DFT results

| formula | symmetry | system | method | result |
|---|---|---|---|---|
| AlTiN2 | P4/mmm, No. 123 | neutral v_Al, Al-rich regime | r2SCAN | E_f (unrelaxed) 1.38 eV; change in net magnetisation 0.0 μB |
| KLiWO4·H2O | Pbca, No. 61 | neutral v_O, 8c position, (x, y, z) = (0.14, 0.61, 0.45), oxygen-rich environment | r2SCAN | E_f (unrelaxed) 6.51 eV; change in net magnetisation 0.0 μB |
| BiSb7Te12 | C2/m, No. 12 | neutral v_Bi, Bi-rich regime | r2SCAN+rVV10 | E_f (unrelaxed) 1.54 eV |
| lanthanum oxysulphate | C2/c, No. 15 | neutral v_La, La-rich regime | r2SCAN | E_f (unrelaxed) 15.80 eV; change in net magnetisation 1 μB |
| filled skutterudite LaFe4P12 | - | neutral v_La, La-rich regime | r2SCAN | E_f (unrelaxed) 5.89 eV |
| dibarium silicide | Pnma, No. 62 | neutral v_Ba, 4c position, (x, y, z) = (0.02, 0.25, 0.17), barium-rich environment | r2SCAN | E_f (unrelaxed) 2.67 eV; change in net magnetisation 0.0 μB |
| Al2Mo3O12 | Pbcn | neutral O vacancy, site 8d at 0.1 0.41 0.17, O-rich | r2SCAN | E_f (unrelaxed) 5.67 eV; change in net magnetisation 0.0 μB |
| ordered Ga1.5Al0.5O3 | R-3, No. 148 | neutral v_O, 18f position, fractional coordinates 0.0, 0.3, 0.38, oxygen-rich environment | r2SCAN | E_f (unrelaxed) 5.96 eV; change in net magnetisation 0.0 μB |
| rock salt thulium monoarsenide | Fm-3m, No. 225 | neutral v_Tm, Tm-rich regime | r2SCAN | E_f (unrelaxed) 6.75 eV |
| Pb3SnTe4 | P4/mmm, No. 123 | neutral v_Sn, Sn-rich regime | r2SCAN+rVV10 | E_f (unrelaxed) 0.80 eV; change in net magnetisation 0.0 μB |
| BaPdGe3 | I4mm | neutral Pd vacancy, Pd-rich | r2SCAN | E_f (unrelaxed) 2.29 eV; change in net magnetisation 0.0 μB |
| SrPt3Al2 | P6/mmm | neutral Al vacancy, Al-rich | r2SCAN | E_f (unrelaxed) 2.61 eV; change in net magnetisation 0.0 μB |